{"compound": "elemental silicon (Si)", "system": "Sb on a lattice site next to Zn on a lattice site, charge 0, spin 1/2, about Cs symmetry, nucleus: Si with 4 Si at 2.35 to 2.36 Å, 3.79 Å from the atom with the most spin, mean of 2 alike, the higher in isotropic coupling's size of 2 such", "method": "r2SCAN on HSE06 geometries", "remark": "probably depends on the cell's size", "net spin on the atom (in its Voronoi cell) [electrons]": 0.018}